Calculated properties

hydroxyl-terminated α-Al2O3(0001) at a bridging OH coverage of 15.3 nm⁻², Al atom (in C4H10AlO3; bonded to 2 C and O, and to 2 O of the surface) of the adsorbed product of the step O-AlEt2* + O3 → O-AlEt(CH2CH2-OOOH)* (earlier: AlEt3 monomer binds at O-H and loses Et as C2H6), 0.73 nm⁻² coverage | PBEsol ΔSCF on r2SCAN+rVV10 geometries (remark: not checked against measurements; the product may have lower forms) | binding-energy shift of the Al 2p3/2 photoelectron peak relative to the Al site with 3 Al–C bonds in the gas-phase AlEt3 precursor -1.81 eV